formula; symmetry; system; functional; remark; result
Pb6HfO8; Fm-3m; -; DFT-r2SCAN; doubtful; directionally averaged hole effective mass (harmonic mean) 0.389 m₀
RbPbTlBr6; P312; -; PBEsol+D3; doubtful: it relaxed to a cell whose proportions differ from the given one's by over 8%; directionally averaged hole effective mass (harmonic mean) 1.729 m₀
CsAgCdSe2; Cmme; -; r2SCAN+D3(BJ)-ATM; -; directionally averaged hole effective mass (harmonic mean) 0.853 m₀
CrAl4; Im-3m; -; DFT-HSE06; doubtful: the gap is so narrow that the bands may be inverted; directionally averaged hole effective mass (harmonic mean) 0.420 m₀
CsTlO2; R-3m; -; DFT-r2SCAN; doubtful; directionally averaged hole effective mass (harmonic mean) 1.174 m₀
CaLaAsS; R3m; -; DFT-PBEsol; -; "directionally averaged hole effective mass (harmonic mean) 0.530 m₀; Voigt–Reuss–Hill shear modulus 37.25 GPa; VRH Young's modulus 92.71 GPa; elastic stiffness c11 112.1 GPa; elastic stiffness c12 34.80 GPa"
Cs2RbI3; P-3m1; -; DFT-PBEsol; -; "directionally averaged hole effective mass (harmonic mean) 1.109 m₀; Voigt–Reuss–Hill shear modulus 4.69 GPa; VRH Young's modulus 12.22 GPa; elastic stiffness c11 16.34 GPa; elastic stiffness c12 5.74 GPa"
InGaAlPTe3; Cm; -; DFT-r2SCAN; -; "directionally averaged hole effective mass (harmonic mean) 0.667 m₀; frequency of the highest optical mode at Γ in the computed cell 382.2 cm^-1; formation energy referenced to the Cm phases of Ga2AlPTe3 and In2AlPTe3 -2.315 meV per atom"
CdAsP; C2; -; DFT-PBEsol; doubtful; directionally averaged hole effective mass (harmonic mean) 0.724 m₀
RbTaAs2; I-42d; -; DFT-r2SCAN; -; directionally averaged hole effective mass (harmonic mean) 0.358 m₀
Mg3Hf3Ir3In2Ga; Imm2; -; r2SCAN+rVV10; doubtful; directionally averaged hole effective mass (harmonic mean) 0.562 m₀
LiCdAlS3; Cm; -; TASK; -; directionally averaged hole effective mass (harmonic mean) 1.229 m₀
Sr2ScTaO6; P4/mmm; -; DFT (LDA); doubtful; directionally averaged hole effective mass (harmonic mean) 0.747 m₀
rocksalt SrO; -; at 4 GPa; LDA (VWN); doubtful; directionally averaged hole effective mass (harmonic mean) 0.801 m₀
GaAsSiS; P3m1; -; r2SCAN+D3(BJ); -; directionally averaged hole effective mass (harmonic mean) 0.385 m₀
PbSn4SeTe4; I4mm; -; N12; doubtful: the gap is so narrow that the bands may be inverted; directionally averaged hole effective mass (harmonic mean) 0.134 m₀